First-principles data

According to MACE-MPA-0 (machine-learned potential), a neutral O vacancy (site 3 of 8) in Nb2AlScO8 in Cm, monoclinic (36-atom supercell, referenced to the pure elements) has a defect formation enthalpy ΔHf of 5.01 eV.
According to AM05, a neutral Rh-on-S antisite (next to 1 Ir and 3 Rh) in Rh5IrS8 in I-4m2, tetragonal (28-atom supercell, referenced to the pure elements) (remark: doubtful: it includes the strain energy of another functional's geometry) has a defect formation enthalpy ΔHf of 3.22 eV.
At the r2SCAN meta-GGA level, a Co-on-Cr substitution (site 2 of 2) in CrTiN2 in P-3m1, trigonal (1 out of 12) (remark: not the ground state) shows a substitutional energy of 1.60 eV.
According to DFT (PBEsol), neutral B in an interstitial position in dicobalt germanide in P4/nmm, tetragonal (24-site supercell) has a density of electronic states g(E) within roughly 0.4 eV on either side of the Fermi level of 1.055 states/eV per atom, a spin polarization near EF of -31.63 %, a total spin magnetic moment of the cell of 9.776 μB and a largest atomic spin magnetic moment of 1.223 μB.
At the DFT (PBEsol) level, a (11-20) slab of Al4PtCo2Ru in R-3m, rhombohedral (d_slab = 10.3 Å) shows an avg. NN distance rNN of 2.472 Å, a vertical distance between the film's topmost and bottommost nuclei of 8.562 Å and a minimum interatomic distance of 2.397 Å.
At the r2SCAN meta-GGA level, a (110) film of TiCo2Si (about 8 Å thick, with Ni for the outermost Co) shows a vacuum work function of 4.42 eV.
According to LAK, Mo5VTi2N4 in Pmm2, orthorhombic has a density of electronic states g(E) within roughly 0.4 eV on either side of the Fermi level of 0.507 states/eV per atom.
According to HSE06 hybrid DFT, a neutral Sc-on-K antisite in ScKSeTe in R3m, rhombohedral (28-site supercell) has a calculated maximum gap around the Fermi energy of 1.099 eV, a calculated energy of the lowest unoccupied state relative to the highest occupied state of 0.317 eV, a total spin magnetic moment of the cell of 2 μB and a largest atomic spin magnetic moment of 0.728 μB.
According to r2SCAN meta-GGA, the (10-11) surface of HfCu2 in P6/mmm (11.2 Å film) has a density of electronic states g(E) within roughly 0.2 eV on either side of the Fermi level of 0.633 states/eV per atom.
At the HISS level, GaPdPr in Pnma, orthorhombic shows a magnetic moment per atom of 0.71 μB per atom.
According to SG4, a neutral La vacancy (14-fold site) in La9Co2Sn3 in P-3m1 (28-atom cell, from the pure elements) (remark: doubtful: it includes the strain energy of another functional's geometry) has a defect formation enthalpy ΔHf of 2.48 eV.
At the DFT (PBEsol) level, C substituting for N (site 2 of 2) in Zr4AuN3 in P63/mmc (1 in 18) shows a density of electronic states g(E) within roughly 0.4 eV on either side of the Fermi level of 0.420 states/eV per atom.
At the MS-B86bl level, a neutral Au vacancy in Au2NiSb6 in P-31m, trigonal (27-atom supercell, referenced to the pure elements) (remark: doubtful: it includes the strain energy of another functional's geometry) shows a defect formation enthalpy ΔHf of 1.12 eV.
According to vdW-DF3-opt1, a (110) slab of SnPb4SeTe4 in I4mm, tetragonal (d_slab = 12.7 Å) (remark: doubtful: it includes the strain energy of another functional's geometry) has a surface energy of 0.26 J/m2.
According to r2SCAN meta-GGA, I substituting for Te (next to 3 Ge and 3 Te) in GeSb2Te4 in R-3m (under +1.5% of biaxial strain in the (0001) plane (on the ordered crystal's own axes), 25% I) (remark: doubtful) has a density of electronic states g(E) within roughly 0.4 eV on either side of the Fermi level of 0.523 states/eV per atom.
At the HISS level, the (100) surface of Ti4Fe in I4/m (14.1 Å film) shows a vacuum work function of 3.82 eV.
According to vdW-DF3-opt2, a neutral Ge interstitial in CoNi6Ge4 in P3m1 (33-atom cell, from the pure elements) (remark: doubtful: it includes the strain energy of another functional's geometry) has a defect formation enthalpy ΔHf of 0.49 eV.
According to r2SCAN+D3(BJ), Hf2Se3Te in C2/m has a lattice parameter a of 26.54 Å, a lattice parameter b of 3.797 Å and a c-axis lattice parameter of 6.582 Å.
According to DFT (PBEsol), Rh substituting for Ni in Rb3NiO2 in P42/mnm (1 in 4) (remark: doubtful: two programs disagree under PBEsol) has a substitutional energy of 0.67 eV.
According to r2SCAN+rVV10, a sheet of Hf3Zr2S5Se5 in Cm (2 layers) has an ionization potential (IP) of 6.12 eV.
According to DFT (PBEsol), Fe2CoPd8 in C2/m (remark: doubtful) has a magnetic moment per atom of 0.97 μB per atom.
At the MVS level, a Na-on-Sr substitution in cubic double perovskite strontium aluminum tantalate (1 out of 8) shows a calculated maximum gap around the Fermi energy of 4.486 eV and a calculated energy of the lowest unoccupied state relative to the highest occupied state of 0.000 eV.
At the DFT (PBEsol) level, Ca3MgHg4As4 in P1 shows a volume per atom of 24.5 Å^3/atom.
At the r2SCAN meta-GGA level, a (100) slab of D1a Cu4Ti (d_slab = 8.7 Å) shows a surface energy of 2.27 J/m2.